At the LAK on r2SCAN geometries level, an O atom (bonded to 4 Zn; 3.71 Å from the defect) at interstitial H (charge -1; as a hydroxyl; nearest metals Zn at 2.3 Å, Zn at 2.5 Å, Ga at 2.6 Å, Zn at 2.6 Å and Ga at 2.7 Å) in amorphous InGaZnO4 (a-InGaZnO4) (remark: such values missed their lab check; a learned potential made the glass; metals trap two of the electrons, and in HSE06 such forms are almost never as stable as charge +1) shows a C_Q (e²qQ/h) of ¹⁷O of -1.80 MHz.